First-principles data

tetragonal Pd7Co (I4/mmm)
functional: r²SCAN
largest atomic moment: 2.36 μB
magnetisation: 0.44 T
size of the spin polarisation at Fermi level: 51 %
lead of parallel spins over the best other order: 47 meV per magnetic atom

Sc6OsO12 (R-3)
functional: r²SCAN
largest atomic moment: 0.87 μB
magnetisation: 0.00 T